When the band of the O-H stretch of weakly hydrogen-bonded OH bonded to Si (2 modes per cell) at the reacting site before the step O-H* + SiPh(OMe)3 → O-SiPh(OMe)2* + MeOH on low-cristobalite SiO2(101) (single-silanol coverage: 4.9 nm⁻²) (cell covering 1.6 square nanometres) is calculated with rev-vdW-DF2 (remark: such values missed their lab check in r2SCAN+rVV10), the harmonic wavenumber (intensity-weighted mean) is 3539 cm-1. We ran B2GP-PLYP-D3(BJ)//ωB97X-D3(BJ) on gaseous guan (name: the neutral radical of the N,N'-diisopropyl-2-dimethylamidoguanidinato ligand) and found that its adiabatic electron affinity is 2.09 eV. We ran HSE06 on r²SCAN+rVV10 geometries on antipolar orthorhombic (Pbca) ZrO2 doped with 3.12 cat.% Pb, charge-compensated by oxygen vacancies on 1.56% of the O sites (zero external stress, random alloy modelled by one Zr31PbO63 SQS) (remark: not checked against measurements) and found that its energy relative to the polar Pca21 phase is -4.3 meV per formula unit. When the reaction Mo((CH3)3CN)* + O* → Mo(CH3C(CH2)(CH3)N)* + OH* on Mo(111) is calculated with optB88-vdW//rev-vdW-DF2 (remark: this method puts whole depositions too far uphill), the reaction energy (each species adsorbed separately) is 0.58 eV. When a Zn atom (neighbours O at 1.90, 1.98 and 1.98 Å; H at 1.76 Å; nearest metal Zn at 2.99 Å; 1.76 Å from the defect) at an O vacancy holding one H (charge -1; as H on metal; the missing O was bonded to 2 In and 2 Zn; nearest metals Zn at 1.9 Å, In at 1.9 Å, Zn at 2.3 Å, In at 2.6 Å and Zn at 3.7 Å) in amorphous In-Ga-Zn-O (In:Ga:Zn = 2:1:3) is calculated with LAK on r²SCAN geometries (remark: such values missed their lab check; a learned potential made the glass; it may ionize in a larger cell; metals trap two of the electrons, and in HSE06 such forms are almost never as stable as charge +1), the quadrupole coupling C_Q of ⁶⁷Zn is 24.2 MHz and the field-gradient asymmetry η is 0.82. We ran r²SCAN+rVV10 on rev-vdW-DF2 geometries on an ordered monolayer of the phosphonic acid C18H39O3P (R-PO(OH)2 → RPO3H* + H*, R = octadecyl, H* on a surface anion) on bare (101)-oriented anatase TiO2 substrate (remark: not checked against measurements; a small difference, which magnifies errors; at one density or more, protons moved, so the layer isn't quite the equation's product) and found that its reaction energy per added molecule (on going from 3.45 to 5.17 per nm², negative if favourable) is -3.1 eV. We ran ωB97M-V//ωB97X-D3(BJ) on gaseous SbEt (name: ethylantimony) (remark: not checked against measurements) and found that its vertical ionization energy is 7.84 eV, its adiabatic ionization energy is 7.76 eV, its vertical electron affinity is 1.00 eV, its adiabatic electron affinity is 1.06 eV and its anion vertical detachment energy is 1.04 eV. When an O vacancy near the interface of HfO2 on Si(001) (6.5 Å into the amorphous HfO2 from interface 1, the upper (001) face of Si against HfO2, at a site bonded to 3 Hf) is calculated with hybrid DFT (HSE06) (remark: one site in one model; one charge is only metastable; this method missed its lab check), the vertical level above valence band of Si (charge 0 to +1) is 0.44 eV, the relaxation energy after the vertical transition (charge 0 to +1) is 0.92 eV and the mass-weighted displacement ΔQ between the charge states (+1/0) is 4.0 amu^½ Å. When an isolated pair of neutral H and Kr atoms (lowest electronic state found, relative to the separate atoms) is calculated with scalar-relativistic PBE0 (remark: not checked against measurements), the interaction energy (2 Å apart) is 0.479 eV, the interaction energy (2.2 Å apart) is 0.273 eV, the interaction energy (2.4 Å apart) is 0.154 eV and the interaction energy (2.6 Å apart) is 0.085 eV. We ran TASK on r²SCAN geometries on InP (F-43m) at a substitutional Si doping level of 3.1×10²⁰ cm⁻³ (In-site dopant fraction x = 1.56%) (ordered neutral dopants, r2SCAN+rVV10 lattice parameters of the pristine host, spin-orbit coupling neglected) (remark: the same calculation in HSE06 missed its lab check) and found that its calculated change in the band gap on doping (between the host-like band edges) is -0.070 eV. We ran DFT (r2SCAN) on a Zn atom (bonded to 4 O; 3.99 Å from the defect) at an O vacancy holding two H (charge +2; as one H on metal and a hydroxyl; the missing O was bonded to 2 In and 1 Zn; nearest metals In at 1.9 Å, Zn at 2.3 Å, In at 2.6 Å, Ga at 2.9 Å and Ga at 3.3 Å) in amorphous In-Ga-Zn-O (In:Ga:Zn = 3:2:1) (remark: such values missed their lab check; a learned potential made the glass) and found that its quadrupole coupling C_Q of ⁶⁷Zn is 25.8 MHz and its field-gradient asymmetry η is 0.32. We ran hybrid DFT (HSE06) on Al substituting for Ti in a stack of amorphous Ta2O5 sandwiched between TiN(001) electrodes, with 5.2 nm⁻² of excess O (interface 1, first electrode layer from the oxide, 5 nitrogen and 1 oxygen neighbours, N = 8.6×10¹³ cm⁻²) (remark: one site in one model; only its sign was checked against measurements) and found that its shift of the electron barrier (positive if the effective work function rises) is 0.08 eV. When La_Ge in ordered GeSe0.75S0.25 (P-1) (ordered alloy, Wyckoff position 2i, coordination 1 S + 2 Se, d_avg = 2.53 Å, Δμ = 0 relative to the pure elements) is calculated with hybrid DFT (HSE06) (remark: a hybrid suits this metal reservoir poorly; not checked against measurements), the formation energy with Fermi level in mid gap is -4.25 eV, the most stable charge with Fermi level in mid gap is 1 e and the formation energy with Fermi level at valence band top (charge +1) is -4.98 eV. We ran HSE06-D3(BJ)//r²SCAN+rVV10 on AlOF in amorphous form (for a reconstructed variant of the surface, lateral cell area 1.39 nm²) (remark: one site of one small amorphous model) and found that its highest occupied level of the slab (relative to vacuum) is -9.07 eV and its lowest unoccupied level of the slab (relative to vacuum) is -3.31 eV. When a shorted SrRuO3(001)/BaTiO3(001)/SrRuO3(001) MFM stack (tetragonal P4mm ferroelectric, RuO2 electrode termination) (17 cation planes thick, ending in BaO, cubic perovskite SrRuO3 strained to fit the film, abrupt single-domain model, with Ca in place of all the outermost cations at its top interface, polarized away from the top interface, planes counted from the interface that the polarization points away from) is calculated with r²SCAN+rVV10 (remark: not checked against measurements), the out-of-plane polar cation-anion offset in cation plane 13 is 0.07 Å, the out-of-plane polar cation-anion offset in cation plane 14 is 0.09 Å, the out-of-plane polar cation-anion offset in cation plane 15 is 0.07 Å, the out-of-plane polar cation-anion offset in cation plane 16 is 0.08 Å and the out-of-plane polar cation-anion offset in cation plane 17 is 0.10 Å. When the gas-phase reaction Si(CH3)3(OC(CH3)(CHC(CH3)(O))) → Si(CH2)(CH3)(OC(CH3)(CHC(CH3)(O))) + CH4 is calculated with rev-vdW-DF2//PBE0-D3(BJ) (remark: the same calculation in ωB97M-V missed its lab check on main-group barriers), the activation enthalpy at 298 K (one step) is 274.3 kJ/mol. When an O atom (bonded to 3 Ga; 2.67 Å from the defect) at an O vacancy holding one H (charge -1; as H on metal; the missing O was bonded to 4 Ga; nearest metals Ga at 1.2 Å, Ga at 1.5 Å, Ga at 3.2 Å, Ga at 3.4 Å and Ga at 3.4 Å) in amorphous Ga2O3 is calculated with DFT (r2SCAN) (remark: not checked against measurements; a learned potential made the glass; metals trap two of the electrons, and in HSE06 such forms are almost never as stable as charge +1; without the cell's charged background, about 0.2 eV higher per unit of positive charge; with the core hole its sign may differ), the initial-state O 1s binding-energy shift (relative to its element's mean in the defect-free film) is 0.74 eV and the initial-state O 1s binding-energy shift (relative to the same atom without the defect) is 0.22 eV. We ran ωB97M-V//ωB97X-D3(BJ) on dissociative electron capture by gaseous MoCl(OH) to give Mo(OH)⁻ and atomic chlorine (remark: not checked against measurements) and found that its thermochemical threshold energy at 0 K is 3.53 eV. We ran HISS on the F_O defect in a-In-Ga-Zn-O with a cation ratio of In:Ga:Zn = 2:1:2 (for E_F at the conduction band minimum and ½F2 and ½O2 reservoirs, at the oxygen site formerly bound to gallium at 1.82 and 1.85 Å and zinc at 1.98 Å) (remark: a learned potential made the glass; not checked against measurements; one site in one model) and found that its formation energy (charge +1) is -0.45 eV. When the (B_Si–O_N) defect complex in β-trisilicon tetranitride (lowest-energy structure taken separately for each charge) is calculated with hybrid DFT (HSE06) (remark: the pair may not be bound; its two charges lie on unlike sites or axes; not checked against measurements), the transition level above valence band (0/-2) is 5.07 eV, the pressure coefficient of the transition level's height above the valence band (0/-2) is -2 meV/GPa and the pressure coefficient of the transition level's depth below the conduction band (0/-2) is 16 meV/GPa. When a substrate-free Hf0.5Zr0.5O2 film 2 cation layers thick, cut parallel to the (110) plane of the tetragonal P42/nmc crystal (indexed with a = 3.6 Å, b = 3.6 Å, c = 5.2 Å, alternating Hf/Zr planes, unpassivated, symmetry imposed) is calculated with LDA on r²SCAN+rVV10 geometries (remark: not checked against measurements; keeps its phase only while its symmetry is held), the surface energy (mean of both faces) is 3.20 J/m², the energy relative to the bulk monoclinic (P21/c) phase is 2707.4 meV per cation and the magnitude of the difference between its faces' vacuum levels is 0.00 eV. We ran rev-vdW-DF2//r²SCAN+rVV10 on the reaction Hf(NEtMe)4 → Hf(NEtMe)3* + NEtMe* (Hf(NEtMe)4 = tetrakis(ethylmethylamido)hafnium) at a full inhibitor layer of trimethoxy(propyl)silane (bound by Si(nPr)(OMe)3 → SiC5H13O2* + CH2O* + ½ H2; 2.0 per nm²) on bare W(110) (1.48 nm² cell) (remark: not checked against measurements; from a constrained structure, not a true saddle; the inhibitors move aside, over an unknown barrier) and found that its transition-state energy (relative to the separated reactants) is 3.38 eV, its activation barrier (from the adsorbed state) is 4.24 eV and its shift of the transition-state energy by the inhibitor (inhibited less uninhibited surface, each at its best site) is 6.08 eV. When a free pair of neutral nitrogen and krypton atoms (lowest potential curve found, separated-atom asymptote set to zero) is calculated with scalar-relativistic r²SCAN (remark: not checked against measurements), the interaction energy (1.5 Å apart) is 5.143 eV, the interaction energy (1.6 Å apart) is 3.873 eV, the interaction energy (1.8 Å apart) is 2.744 eV, the interaction energy (2 Å apart) is 1.945 eV, the interaction energy (2.2 Å apart) is 1.027 eV and the interaction energy (2.4 Å apart) is 0.521 eV. When a Ta atom (in C10H31N5Ta, which has no bond to the surface; bonded to 5 N) of reacted Ta(NMe2)5 (turned into C10H31N5Ta (with H from the slab, with no bond to the surface)) on 1 ML H(fcc)/Ru(0001) (surface coverage 0.99 nm⁻²) is calculated with r²SCAN on r²SCAN+rVV10 geometries (remark: other products may be lower; the hole is probably overscreened in this small cell; a charge-transfer final state, so the main line may lie higher), the Bader charge of Ta (with the core hole, counting its charge) is 2.06 e and the adsorbate's gain of Bader electrons with the core hole (which overstates the charge transfer) is 1.01.